DFT results

## ordered Sc₀.₅Ga₀.₅N [Imma]
PBEsol results
total-energy difference E − E(ordered Fd3̄m): 21.50 meV per atom

## AuNaClI [Pmm2]
SevenNet-0+D3(BJ) (machine-learned potential) results
remark: doubtful: it relaxed to a cell whose proportions differ from the given one's by over 8%
E_f: -0.92 eV atom⁻¹

## elpasolite AlLiNa₂H₆, uniaxial [110] strain of +1%
r2SCAN results
remark: doubtful
hole effective mass (harmonic mean over directions): 0.645 m_e

## MnCdSe₂ [Pm]
PET-OMat-S (machine-learned potential) results
E_f: -0.51 eV atom⁻¹

## MoSeTe, two-dimensional crystal
PBE results
remark: doubtful
electron affinity χ: 4.22 eV

## NbSiC₂ [P6₃mc]
PET-OMat-S (machine-learned potential) results
E_f: 0.15 eV atom⁻¹

## Ga₄NP₃ [P4̄m2], +2.25% shear, axes [100] and [001]
PBE results
hole effective mass (harmonic mean over directions): 0.170 m_e
elastic strain energy: 2.018 meV per atom
τ: 1.570 GPa

## ordered PtSi₀.₂₅Ge₀.₇₅ [Pm], -1% isotropic strain within the (100) plane
PBEsol results
lattice constant a: 5.777 Å
cell parameter along the b axis: 3.644 Å
c: 5.976 Å
density: 13.55 g/cm³
average nearest-neighbor distance: 2.467 Å
minimum first-shell coordination distance d_min of Ge: 2.490 Å